According to r²SCAN, UNi2Sn (space group Fm-3m, no. 225) has an E_form of -0.26 eV atom⁻¹.
At the r²SCAN level, K24Ag7InF48 (space group P-1, no. 2) shows an E_form of -2.43 eV atom⁻¹.
According to r2SCAN+rVV10, CsNdS2 (space group P63/mmc) has an E_form of -2.14 eV atom⁻¹.
According to r2SCAN+rVV10, HoCuTeS (space group P3m1, no. 156) has an E_form of -1.32 eV atom⁻¹.
According to r2SCAN+rVV10, CsPrHgSe3 (space group Cmcm, no. 63) has an E_form of -1.46 eV atom⁻¹.
According to r²SCAN, Cd2ZnSe2S (space group Imm2, no. 44) has an E_form of -0.80 eV atom⁻¹.
At the r²SCAN level, Nb7Pt (space group P4/mmm) shows an E_form of -0.24 eV atom⁻¹.
According to r²SCAN, Ba5Sb2O2 (space group P4/mmm, no. 123) has an E_form of -1.97 eV atom⁻¹.